- omega-Hf, (30-31) surface plane: r2SCAN electron work function 3.4 eV; vs experiment: Hf (hcp, P63/mmc): work function 3.9 eV (photoemission)
- Zr5Ni4Al (P4/m), (121) surface, no spin: r2SCAN electron work function 3.8 eV
- Ti4Al2ON (P-3m1, No. 164), (0001) surface plane: r2SCAN electron work function 4.6 eV
- Pd5CdP (P4/mmm, No. 123), (101) surface plane: r2SCAN electron work function 4.5 eV
- Sc3IrZn2 (P-3m1), (12-32) surface: r2SCAN electron work function 3.5 eV
- Li2CoGa8 (P4/mmm), (113) surface, no spin: r2SCAN electron work function 4.3 eV
- Sc3Cu (Pnma, No. 62), (031) surface plane: r2SCAN electron work function 3.7 eV
- Ca3ZnAl (Cmcm, No. 63), (102) surface plane: r2SCAN+rVV10 electron work function 2.9 eV
- Y12Ni6In (Im-3, No. 204), (110) surface plane: r2SCAN electron work function 3.5 eV
- W5Ge3 (I4/mcm, No. 140), (110) surface plane: r2SCAN electron work function 4.7 eV
- Nb4Ru (R-3m, No. 166), (10-17) surface plane: r2SCAN electron work function 3.8 eV
- Fe5Si (P-3m1), (01-11) surface: r2SCAN electron work function 4.0 eV
- YCu4Zn2 (I4/mmm), (301) surface: r2SCAN electron work function 3.9 eV
- TiVP (Pnma, No. 62), (001) surface plane: r2SCAN electron work function 4.1 eV
- ErFe2Al (P63/mmc, No. 194), (10-10) surface plane: r2SCAN electron work function 3.4 eV
- MgIr2 (P63/mmc), (10-10) surface: r2SCAN electron work function 4.2 eV
- Co2Al2Si (P-3m1, No. 164), (11-20) surface plane, no spin: r2SCAN electron work function 4.8 eV
- Sc7Al3 (Immm, No. 71), (013) surface plane: r2SCAN electron work function 3.1 eV
- Y4Al2O (I4/mmm), (001) surface: r2SCAN electron work function 3.1 eV
- Y6Pt2C (C2/m, No. 12), (201) surface plane: r2SCAN electron work function 3.1 eV
- In4As3S (I-42m), (103) surface: r2SCAN+rVV10 electron work function 4.1 eV
- VMo4Si3 (I4/mcm, No. 140), (211) surface plane: r2SCAN electron work function 4.5 eV
- Nb3Rh7 (C2/m), (11-2) surface: r2SCAN electron work function 4.8 eV
- ScNi2 (Fd-3m, No. 227), (311) surface plane, no spin: r2SCAN electron work function 3.9 eV